Simulation summary

a free-standing (010) film of 6 cation layers cut from polar orthorhombic (Pca21) HfO2 (polar axis c, bare) was studied in r2SCAN+rVV10 (remark: this method missed its lab check), where its percentage change from bulk in the separation of cation layers 1 and 2 (labelled from the surface inwards, mean of upper and lower faces) equals -3.4 %, its percentage change from bulk in the separation of cation layers 2 and 3 (labelled from the surface inwards, mean of upper and lower faces) equals 0.2 % and its percentage change from bulk in the separation of cation layers 3 and 4 (labelled from the surface inwards, mean of upper and lower faces) equals -0.7 %.
Within r2SCAN+rVV10, a free-standing (111) film of 4 cation layers cut from monoclinic (P21/c) Hf0.5Zr0.5O2 (Hf and Zr in alternate planes, bare) (remark: this method missed its lab check) is found to have a percentage change from bulk in the separation of cation layers 1 and 2 (labelled from the surface inwards, mean of upper and lower faces) of -0.1 % and a percentage change from bulk in the separation of cation layers 2 and 3 (labelled from the surface inwards, mean of upper and lower faces) of 0.4 %.
Within r2SCAN+rVV10, an unsupported ultrathin film of rutile-phase TiO2 (P42/mnm) consisting of 6 cation planes parallel to (101) ((2×1) cell, 7 H2O(ads)/50 Å² on each side) (remark: not checked against measurements; some molecules are loosely bound and turn easily; sensitive to the arrangement of H) is found to have an expansion (+) or contraction (−) of the 1–2 cation layer spacing relative to bulk (numbering starts at the face with the higher vacuum level) of -1.0 %, an expansion (+) or contraction (−) of the 2–3 cation layer spacing relative to bulk (numbering starts at the face with the higher vacuum level) of 0.8 %, an expansion (+) or contraction (−) of the 3–4 cation layer spacing relative to bulk (numbering starts at the face with the higher vacuum level) of -0.6 %, an expansion (+) or contraction (−) of the 4–5 cation layer spacing relative to bulk (numbering starts at the face with the higher vacuum level) of 0.7 % and an expansion (+) or contraction (−) of the 5–6 cation layer spacing relative to bulk (numbering starts at the face with the higher vacuum level) of -0.9 %.
Within r2SCAN+rVV10, a vacuum-separated ZrO2 (-111) slab containing 3 cation layers and constructed from the monoclinic structure (space group P21/c) (pristine surfaces, 2D lattice optimized, areas of the initial as-cut cell) (remark: this method missed its lab check) is found to have a percentage change from bulk in the separation of cation layers 1 and 2 (labelled from the surface inwards, mean of upper and lower faces) of 1.5 %.